First-principles data

At the PBEsol level, LuScS<sub>3</sub> [Pnma, no. 62] shows a hole mass (harmonic mean over directions) of 0.503 m_e. According to r2SCAN+D3(BJ), a sheet of TiGeTe<sub>4</sub> [Cmc2<sub>1</sub>, no. 36] (N = 2 layers) has a cleavage energy of 0.43 J/m². At the vdW-DF-cx level, the (010) face of AgCo<sub>3</sub>Nb<sub>2</sub> [Ama2, no. 40] (12.4 Å thick) (remark: doubtful: it includes the strain energy of another functional's geometry) shows a surface energy of 2.57 J/m². At the MGGAC level, K₂Al₂SeSTe₂ [C2, No. 5] shows a mean electron mass of 0.41 electron masses.